Simulation summary

[r2SCAN] monoclinic HfO2 (P21/c), In on Hf's site next to interstitial H, net spin 1 μB at charge -1 and 0 μB at charge -2, in a metastable form at charge -2 (remark: one charge is never the lowest (negative U); the pair isn't bound at some charges; one charge would lose its carrier to a band; the host also self-traps holes; such values missed their lab check): emission linewidth at 0 K for hole capture by the -2 charge state = 0.44 eV
[DD-PBE0 on HSE06 geometries] rutile tin(IV) oxide (P4_2/mnm), Cd_{Sn} center, charge -1, spin 1/2, about C2h symmetry, nucleus: Sn with 6 O at 2.04 to 2.07 Å, 2.04 Å from the atom with the most spin, mean of 2 alike (remark: the isotropic part lacks core polarization): isotropic ¹¹⁹Sn hyperfine coupling constant A_iso = 147 MHz, anisotropic ¹¹⁹Sn hyperfine coupling constant b (A∥ = a + 2b) = -2.34 MHz
[ωB97M-V//ωB97X-D3(BJ)] gas-phase dissociative ionization e⁻ + Co(vtms)(CO)(NO) → Co(vtms)(NO) + CO⁺ + 2 e⁻, vtms: vinyltrimethylsilane (remark: not checked against measurements; spin-contaminated): 0 K thermochemical limit for the reaction = 15.33 eV
[HISS] silicon dangling bond with C_2O back-bonds near the interface of a SiO2 layer on 3C-SiC(001), 0.7 Å into the 3C-SiC from interface 1 (remark: one site in one model; the same calculation in HSE06 failed its lab check): transition level above valence band of 3C-SiC (+1/0) = 1.70 eV
[PBEsol on HSE06 geometries] baddeleyite (zirconium(IV) oxide), Pd_{Zr} center, charge -1, spin 1/2, about C1 symmetry, nucleus: O with 2 Zr at 2.00 to 2.08 Å and 1 Pd at 2.24 Å, 2.24 Å from the atom with the most spin: ¹⁷O A_iso = -81.2 MHz, anisotropic ¹⁷O hyperfine coupling constant b (A∥ = a + 2b) = -20.4 MHz, ¹⁷O quadrupolar coupling constant CQ = -3.26 MHz, Voronoi atomic spin population ρ = 0.138 electrons
[r2SCAN+rVV10] pristine hexagonal La2O3(0001), F atom (in F5Mo; bonded to Mo, and to 2 La of the surface; F-Mo 2.07 Å, F-surface La 2.70 to 2.71 Å) of reacted MoF6 (split into F5MoO (with O from the slab, on La) and F (on La)), surface coverage 0.83 nm⁻² (remark: other products may be lower): height h above the top non-H atom of the adsorbate-free slab = 1.1 Å
[PBEsol] polar orthorhombic (Pca21) HfO2 with Ca on 6.25% of the cation sites and Nb on 12.5% of the cation sites, stress-free, one quasi-random Hf26Nb4Ca2O64 cell, uniform polarization reversal with oxygen crossing the cation planes, through Pbcm (remark: not checked against measurements): ferroelectric switching barrier = 146.6 meV per formula unit, relative energy of the reversed state (initial state = 0, dopants not redistributed) = 2.5 meV per formula unit, Psp (half the switching charge along c) = 69.2 μC/cm²
[rev-vdW-DF2 on r2SCAN+rVV10 geometries] Cs adatom on free-standing 1H-MoSe2 monolayer with a Mo monovacancy (remark: not checked against measurements; assumes that the spin changes freely): through-plane migration barrier across the sheet from the landing site = 4.45 eV